Task: estimate the r²SCAN result for CuPd6Sb in P4/mmm.
Answer: mean Bader charge (Pd) -0.16 e, mean Bader charge (Cu) 0.29 e and mean Bader charge (Sb) 0.70 e